Calculated properties

Within HSE06 with spin-orbit coupling where it matters, over all directions, Ba3GeO [Pnma] is found to have a mean electron effective mass of 0.40 electron masses.
monoclinic gadolinium manganese carbide Gd2Mn2C3 [C2/m] was studied in DFT-r2SCAN, where its volume equals 14 Å³ per atom.
Within DFT-r2SCAN, tetragonal Cs-Ba-Bi compound CsBaBi2 [P4/mmm] is found to have a density of 6.26 g/cm³, an energy above competing phases of 22 meV/atom, a cohesive energy of 2.61 eV/atom and a states at Fermi level of 0.46 per eV per atom.
Within Boltzmann equation in r²SCAN+rVV10, stannite-type CuZn2GaSe4 is found to have a share of the lattice thermal conductivity that is tunnelling between modes at 300 K by the Boltzmann equation in r2SCAN of 1.71 %, a ratio of the best direction's lattice thermal conductivity to the worst's at 300 K by the Boltzmann equation in r2SCAN of 1.09, a lattice thermal conductivity in its worst direction at 300 K by the Boltzmann equation in r2SCAN of 10.01 W/(m K), a mean width of the phonons, as a share of their frequency, at 300 K by the Boltzmann equation in r2SCAN of 1.38 % and a mean lattice thermal conductivity at 300 K by the Boltzmann equation in r2SCAN of 10.31 W/(m K).
Within DFT-r2SCAN, Mg6RhAg5 [Immm] is found to have a bulk modulus of 77 GPa.
Within DFT-r2SCAN, trigonal vanadium hemicarbide [P-3m1] is found to have a resistivity at 300 K of 24 μΩ cm.
Within r²SCAN+rVV10, a tetragonal copper indium tin selenide CuInSnSe4(102) slab [I-4] (remark: may be polar) is found to have a surface energy of 0.6 J/m².
trigonal Tm3N2S [P-3m1] was studied in linear response in r²SCAN, where its electron-phonon coupling λ equals 0.26.
K2SiN2 [Ibam] was studied in Boltzmann equation in r²SCAN, where its share of the lattice thermal conductivity that is tunnelling between modes at 300 K by the Boltzmann equation in r2SCAN equals 4.35 %, its ratio of the best direction's lattice thermal conductivity to the worst's at 300 K by the Boltzmann equation in r2SCAN equals 15.08, its lattice thermal conductivity in its worst direction at 300 K by the Boltzmann equation in r2SCAN equals 1.21 W/(m K), its mean width of the phonons, as a share of their frequency, in r2SCAN at 300 K equals 3.2 % and its mean lattice thermal conductivity in r2SCAN at 300 K equals 6.97 W/(m K).
Within r²SCAN+rVV10, monoclinic ordered Mg0.5Cd0.5Te0.75Se0.25 [C2] is found to have a shear modulus of 14 GPa and a Young's modulus of 38 GPa.
Within an optimally tuned hybrid with spin-orbit coupling, monoclinic magnesium gallium fluoride MgGaF5 [C2/c] is found to have a calculated band gap of 11.6 eV.
Within AMSET without the carriers' screening of phonons (r²SCAN's bands fitted to HSE06's, with spin-orbit coupling), HgBeSe2 [I-42d] is found to have a share of polar phonons in the pure crystal's scattering of holes at 600 K of 98 %, a ratio of the best axis's peak power factor with holes at 600 K by AMSET to the worst axis's at that doping of 1.1, a peak power factor with holes at 600 K by AMSET along the best axis of 8.4 μW/(cm K²), a conductivity with 10¹⁹ holes per cm³ at 600 K by AMSET of 13 S/cm and a mobility with 10¹⁹ holes per cm³ at 600 K by AMSET of 8 cm²/(V s).
Within Boltzmann equation in the hybrid HSE06, with Yb's mass set to 40.1, Ca2YbO3 [P-3m1] (temperature: 300, mass of: Yb, mass: 40.1) is found to have a mean lattice thermal conductivity at 300 K by the Boltzmann equation in HSE06, with one element's mass changed of 18.26 W/(m K), a lattice thermal conductivity in its best direction at 300 K by the Boltzmann equation in HSE06, with one element's mass changed of 18.39 W/(m K), a lattice thermal conductivity in its worst direction at 300 K by the Boltzmann equation in HSE06, with one element's mass changed of 18.19 W/(m K), a ratio of the best direction's lattice thermal conductivity to the worst's at 300 K by the Boltzmann equation in HSE06, with one element's mass changed of 1.01, a mean lattice thermal conductivity with one isotope of each element at 300 K by the Boltzmann equation in HSE06, with one element's mass changed of 18.67 W/(m K) and a mean width of the phonons, as a share of their frequency, at 300 K by the Boltzmann equation in HSE06, with one element's mass changed of 1.79 %.
monoclinic Ra2Mn(OH)6 [P2_1/c] was studied in HSE06, on the structure from r²SCAN+U, of the electrons alone, at long wavelengths, where its birefringence equals 0.010 and its refractive index equals 1.731.
Within r²SCAN, quasi-harmonic to first order, monoclinic lithium triniobate [P2_1/c] is found to have a mean linear thermal expansion at 300 K by r2SCAN of 10.1 10⁻⁶/K, a mean linear thermal expansion from 300 to 1000 K by r2SCAN of 11.6 10⁻⁶/K, a mean Grüneisen parameter at 300 K by r2SCAN of 1.14 and a thermal pressure coefficient at 300 K by r2SCAN of 3.06 MPa/K.
Within DFT-r2SCAN, a hexagonal Ba10Ge7O3(21-31) slab [P-6m2] is found to have a surface energy of 0.6 J/m².
Within r²SCAN+rVV10, monoclinic mercury beryllium telluride Hg2BeTe3 [Cc] is found to have a lattice thermal conductivity along a at 300 K by the Boltzmann equation in r2SCAN of 0.69 W/(m K), a lattice thermal conductivity along b at 300 K by the Boltzmann equation in r2SCAN of 0.63 W/(m K), a lattice thermal conductivity along c at 300 K by the Boltzmann equation in r2SCAN of 0.75 W/(m K), a free path beyond which half of the heat is carried at 300 K by the Boltzmann equation in r2SCAN of 50.4 nm, a mean lattice thermal conductivity with one isotope of each element at 300 K by the Boltzmann equation in r2SCAN of 0.71 W/(m K) and a share of the heat-carrying phonons' scattering that is by four-phonon collisions at 300 K by the Boltzmann equation in r2SCAN of 29.4 %.
PuPb2 [I41/amd] was studied in DFT-r2SCAN, where its formation energy equals -0.4 eV per atom.
Within DFT-r2SCAN, hexagonal scandium molybdenum boride ScMoB4 [P6/mmm] is found to have a density of 5.54 g/cm³, an energy above competing phases of 74 meV/atom, a cohesive energy of 6.44 eV/atom and a states at Fermi level of 0.31 per eV per atom.
a monoclinic bismuth iridium oxide BiIrO4(110) slab [C2/c] was studied in DFT-r2SCAN, where its surface energy equals 1.1 J/m².
Within r²SCAN+rVV10, a tetragonal AgCu2SbTe4(110) slab [I-42m] is found to have a surface energy of 0.4 J/m².
hexagonal Sc-Zr-Pt compound ScZrPt6 [P6_3/mmc] was studied in G₀W₀@r²SCAN, where its lifetime of electrons at 2 eV by G0W0 equals 14.6 fs, its inelastic mean free path of electrons at 2 eV by G0W0 equals 2.3 nm, its inelastic mean free path of electrons at 5 eV by G0W0 equals 1.0 nm, its lifetime of holes at 2 eV by G0W0 equals 6.9 fs and its inelastic mean free path of holes at 2 eV by G0W0 equals 1.9 nm.
monoclinic tin molybdenum oxide SnMo2O8 [P2/c] was studied in DFT-HSE06, where its lattice thermal conductivity in its best direction at 300 K by the Boltzmann equation in HSE06 equals 7.18 W/(m K).
trigonal InGeO3 [P-31m] was studied in HSEsol, where its volume equals 14 Å³ per atom.